Simulation summary

Cu2BeSiTe4 [I-42m] / r²SCAN+rVV10 / formation energy from the elements: -0.17 eV/atom
BiCrO4F [P21/c] / r²SCAN+U / formation energy from the elements: -1.80 eV/atom
Ba₂ZnTeO₆ [Fm3̄m, no. 225] / r²SCAN0 / formation energy from the elements: -2.23 eV/atom
Lu₂Co₁₂P₇ [P6̄, no. 174] / r2SCAN / formation energy from the elements: -0.73 eV/atom
Sm₃GaO₆ [Cmc2₁, no. 36] / r2SCAN / formation energy from the elements: -3.37 eV/atom
Sb₃Se₄ [C2/m, no. 12] / r²SCAN+rVV10 / formation energy from the elements: -0.18 eV/atom
Ca₃MoO₆ [P2₁/c, no. 14] / HSEsol / formation energy from the elements: -2.80 eV/atom
MoNi₂Rh [Pmm2, no. 25] / r2SCAN / formation energy from the elements: -0.10 eV/atom
ordered Mg₀.₅Zn₀.₅S [P4̄m2, no. 115] / r2SCAN / formation energy from the elements: -1.30 eV/atom
BaSnI₄ [P2/c, no. 13] / HSE06 / formation energy from the elements: -1.26 eV/atom
LaAgTe₂ [P3m1, no. 156] / r2SCAN / formation energy from the elements: -1.19 eV/atom
NiPtF₆ [R3̄, no. 148] / r2SCAN / formation energy from the elements: -1.84 eV/atom
NiPt₃Si₄ [Pm, no. 6] / r2SCAN / formation energy from the elements: -0.64 eV/atom
beta-NaFeO2-type MgSiN₂ / HSE06 / formation energy from the elements: -1.25 eV/atom
Zn₃Al₂Te₆ [C2, no. 5] / r²SCAN+rVV10 / formation energy from the elements: -0.53 eV/atom
Ni2Te [P4/nmm], no spin / r²SCAN+rVV10 / formation energy from the elements: -0.03 eV/atom
Sr₂Al₃Ge [P6̄m2, no. 187] / r2SCAN / formation energy from the elements: -0.40 eV/atom
Mg2PN3 [Cmc21] / r²SCAN+rVV10 / formation energy from the elements: -1.18 eV/atom
Pr₂Rh₂Cu [C2/c, no. 15] / r2SCAN / formation energy from the elements: -0.53 eV/atom
Y₃Au₃Sb₄ [I4̄3d, no. 220] / r²SCAN+rVV10 / formation energy from the elements: -0.94 eV/atom
TmMg₃Au₂ [P6̄2m, no. 189] / r2SCAN / formation energy from the elements: -0.65 eV/atom
Ti₅N₄ [I4/m, no. 87] / r2SCAN / formation energy from the elements: -1.81 eV/atom
AgGa₅Te₈ [P4̄2m, no. 111] / r²SCAN+rVV10 / formation energy from the elements: -0.35 eV/atom
Mn₂Fe₃Al₄ [P3̄m1, no. 164] / r2SCAN / formation energy from the elements: -0.23 eV/atom
TiW₅ [Cmmm, no. 65] / r2SCAN / formation energy from the elements: -0.04 eV/atom
kesterite Cu₂ZnGeS₄ [I4̄, no. 82] / r2SCAN / formation energy from the elements: -0.57 eV/atom
InSn3Bi [P21/m] / r²SCAN+rVV10 / formation energy from the elements: 0.11 eV/atom
LaRhAuGe₂ [P4/nmm, no. 129], spin polarization neglected / r2SCAN / formation energy from the elements: -0.83 eV/atom
Mg₃Al₂Se₆ [R3, no. 146] / r²SCAN+rVV10 / formation energy from the elements: -1.22 eV/atom
BaBe₁₃ [Fm3̄c, no. 226] / PBEsol / formation energy from the elements: 0.03 eV/atom
TmCuSe₂ [P3m1, no. 156] / r²SCANh / formation energy from the elements: -1.48 eV/atom
Ag₂MgGeTe₄ [I4̄2m, no. 121] / r²SCAN+rVV10 / formation energy from the elements: -0.28 eV/atom